DFT results

lone Mo adatom on the In-alloyed W(110) surface, with In in 25% of top-layer sites / r2SCAN+rVV10 (remark: the added element's arrangement is assumed) / shortest distance to an W atom at the most stable adsorption site 2.47 Å / adatom height at the lowest-energy site, relative to the outermost atom of the clean surface 1.17 Å / QTAIM (Bader) charge at the minimum-energy site -0.12 e / absolute Hirshfeld spin moment of the adatom at its most stable site 0.00 μ_B
single Cu atom adsorbed on a pseudomorphic W bilayer on Ta(110) / r2SCAN+rVV10 (remark: the added element's arrangement is assumed) / minimum adatom–W distance at the TS of the lowest-barrier hop 2.48 Å / Δz from the clean surface's topmost atom, at the saddle point of the hop with the lowest activation energy 1.94 Å / Bader charge at the transition state of the lowest-barrier hop -0.23 e / abs(μ_spin) on the adatom (Hirshfeld, easiest-hop saddle) 0.00 μ_B